DFT results

| Compound | Case | Functional | Remark | Result |
|---|---|---|---|---|
| Hf at the Mo Σ3 (111) symmetric tilt GB with [1-10] tilt axis (bcc) | one solute atom per 0.69 nm² | DFT-r2SCAN | not checked against measurements | energy change on moving the solute from a substitutional site in bulk Mo to its most stable site on either fracture surface -0.58 eV |
| S at the coincidence interface of Mo(110) with two sheets of graphene | one solute atom per 1.12 nm², matched at 16:22 surface cells, rotated by 6.2°, graphene strained by -0.1% and -2.6% | r2SCAN+rVV10 | not checked against measurements; an idealized interface, with no sites tried inside the graphene | free-surface segregation energy from a substitutional site in bulk Mo (negative if bound) (solute on the graphene fracture surface) 1.02 eV |